Calculated properties

Crystal  Space group  Method  Average lattice thermal conductivity at 300 K [W m⁻¹ K⁻¹]  Lattice thermal conductivity κ_⊥ (normal to c) at 300 K [W m⁻¹ K⁻¹]  c-axis phonon thermal conductivity κ_ph at T = 300 K [W m⁻¹ K⁻¹]  Average κ_L at 300 K (isotopically pure) [W m⁻¹ K⁻¹]
NaCaP  P4/nmm, no. 129  DFT-r2SCAN  4.949  4.763  5.323  4.995